First-principles data

β-cristobalite silica [I-42d], +2.4% equibiaxial strain in (100) by optB88-vdW => hole effective mass mh* harmonically averaged over directions 2.125 m0
rhombohedral ordered Cd0.2Zn0.8S0.4Se0.6 [R3m], +1.2% equibiaxial strain in (0001) by optPBE-vdW => hole effective mass mh* harmonically averaged over directions 0.261 m0
tetragonal AgAl3P2Se2 [P-4m2], at the lattice parameters of AgAl3As2Se2 by DFT (PBEsol) (remark: doubtful) => hole effective mass mh* harmonically averaged over directions 0.444 m0
orthorhombic O6Sb2Te [Ccce] by SCAN => hole effective mass mh* harmonically averaged over directions 1.419 m0, 50th-percentile optical transition energy 5.906 eV
rhombohedral PbS7Zn6 [R3m] by r2SCAN meta-GGA => hole effective mass mh* harmonically averaged over directions 0.569 m0
monoclinic ordered Cd0.6Zn0.4Se0.6Te0.4 [Cm] by GLLB-SC => hole effective mass mh* harmonically averaged over directions 0.245 m0
tetragonal ordered Mg0.4Hg0.6S [I-4m2] by MS1 => hole effective mass mh* harmonically averaged over directions 0.379 m0
MgZn2InGaO6 [Pm], +1.5% biaxial strain in the (001) plane, other dimensions held by DFT (PBEsol) => hole effective mass mh* harmonically averaged over directions 0.828 m0, energy relative to the unstrained structure 5.631 meV atom⁻¹, avg. in-plane stress (+ = tension) 5.191 GPa
delafossite copper gallium oxide [R-3m], +3.38% [1-100]/[0001] shear strain by r2SCAN meta-GGA (remark: doubtful) => hole effective mass mh* harmonically averaged over directions 2.055 m0
InGaCdO4 [R3m], on the lattice of InGaZnO4 by DFT-LDA => hole effective mass mh* harmonically averaged over directions 1.162 m0
orthorhombic ClPPbSr [Pmm2] by rVV10 (remark: doubtful) => hole effective mass mh* harmonically averaged over directions 1.252 m0
monoclinic C21H12OSe2 [P2/c] by BEEF-vdW => hole effective mass mh* harmonically averaged over directions 2.160 m0
orthorhombic CaN6 [Fddd], -3.6% equibiaxial strain in (100), other strain components zero by DFT (PBEsol) (remark: doubtful) => hole effective mass mh* harmonically averaged over directions 2.664 m0
calcite-type iron borate [R-3c], uniaxially strained by +1% along [0001] by DFT (PBEsol) => hole effective mass mh* harmonically averaged over directions 0.854 m0, largest local spin magnetic moment μ_spin 3.812 Bohr magnetons, energy relative to the unstrained structure 0.506 meV atom⁻¹, uniaxial stress (+ tensile, − compressive) 1.851 GPa [measured: unstrained FeBO3 (R-3c): ordered moment = 4.7 μB (for Fe, 77 K)]
CO2-III [Cmce] by r2SCAN meta-GGA => hole effective mass mh* harmonically averaged over directions 3.167 m0
tetragonal KLaO6SnZr [I-4], +2% equibiaxial strain in (110) by DFT (PBEsol) => hole effective mass mh* harmonically averaged over directions 1.639 m0, energy relative to the unstrained structure 10.30 meV atom⁻¹, avg. in-plane stress (+ = tension) 6.143 GPa